First-principles data

According to r2SCAN meta-GGA, ZrZnGe2 in P4/nmm has a modulus of rigidity of 73 GPa and a Young modulus of 180 GPa. At the r2SCAN meta-GGA level, Sr2Zn5Ga3 in P-4m2, tetragonal shows a modulus of rigidity of 29 GPa and a Young modulus of 74 GPa. At the r2SCAN+rVV10 level, TaNi2Se3 in P2_1/m, monoclinic shows a modulus of rigidity of 22 GPa and a Young modulus of 57 GPa. At the r2SCAN+U level, NdVO3 in P2_1/m, monoclinic shows a modulus of rigidity of 86 GPa and a Young modulus of 223 GPa. According to r2SCAN+rVV10, ordered Cd0.75Zn0.25S in P-43m, cubic has a modulus of rigidity of 19 GPa and a Young modulus of 53 GPa. At the r2SCAN meta-GGA level, calcium digermanide in P6_3mc, hexagonal shows a modulus of rigidity of 39 GPa and a Young modulus of 96 GPa. At the r2SCAN meta-GGA level, SnBrCl in Pnma, orthorhombic shows a modulus of rigidity of 8 GPa and a Young modulus of 19 GPa. According to r2SCAN meta-GGA, AgGa31Sb8As24 in R3m, rhombohedral has a modulus of rigidity of 36 GPa and a Young modulus of 91 GPa. At the r2SCAN+rVV10 level, Sc3In2Te6 in C2/m, monoclinic shows a modulus of rigidity of 23 GPa and a Young modulus of 58 GPa. At the r2SCAN+rVV10 level, NaGdBr4 in P2/c shows a modulus of rigidity of 8 GPa and a Young modulus of 22 GPa. At the r2SCAN meta-GGA level, SrGa4O7 in C2/c, monoclinic shows a modulus of rigidity of 37 GPa and a Young modulus of 100 GPa. At the r2SCAN meta-GGA level, Zr3Ir5Be2 in P4/mbm, tetragonal shows a modulus of rigidity of 116 GPa and a Young modulus of 299 GPa. According to r2SCAN+rVV10, Co8Pt in Cmcm, orthorhombic has a modulus of rigidity of 87 GPa and a Young modulus of 233 GPa. At the r2SCAN+rVV10 level, ordered SnSe0.5S0.5 in Pmc2_1, orthorhombic shows a modulus of rigidity of 21 GPa and a Young modulus of 51 GPa. At the r2SCAN meta-GGA level, LuMnRu in Imma, orthorhombic shows a modulus of rigidity of 43 GPa and a Young modulus of 115 GPa. At the r2SCAN meta-GGA level, Dy4TcGa12 in Im-3m, cubic shows a modulus of rigidity of 45 GPa and a Young modulus of 117 GPa.